HfMoN$_{2}$ (#187) | PBEsol | volume per atom: 10.7 Å3/atom
ordered PbS$_{0.25}$Se$_{0.75}$ (#74) | PBEsol | volume per atom: 27.6 Å3/atom
GaB2N2P (P3m1) | r2SCAN+D3(BJ) | volume per atom: 9.4 Å3/atom
BaCaRuO4 (I4mm) | MACE-MPA-0 (machine-learned potential) | volume per atom: 14.4 Å3/atom